First-principles data

intermetallic NbCo$_{3}$NiAg (space group Cc) was studied in GGA-PBEsol, where its magnetic moment equals 0.34 μB/atom.
Within MS-B86bl, C$_{12}$H$_{8}$Br$_{2}$CuN$_{4}$ (space group P$\bar{1}$) is found to have a magnetic moment of 0.04 μB/atom.
intermetallic ScTaPt$_{4}$Ga$_{2}$ (space group P$\bar{6}$m2) (at 6 GPa) was studied in HSE12s+SOC, where its density of states within about 0.2 eV of the Fermi level equals 0.329 states/eV per atom.
MgTiO$_{3}$ (magnesium metatitanate) (space group Cmcm) was studied in GGA-PBEsol, where its formation energy equals -2.96 eV/atom. As measured, MgTiO3 (R-3) has a formation enthalpy of -3.2581 eV/atom (298 K).